Calculations on Sr3ZnGe2O8 [P-3m1] with DFT (r2SCAN) yield an enthalpy of formation of -2.46 eV/atom. With DFT (r2SCAN), we obtain for ThNpS2 [R-3m] an enthalpy of formation of -2.06 eV/atom.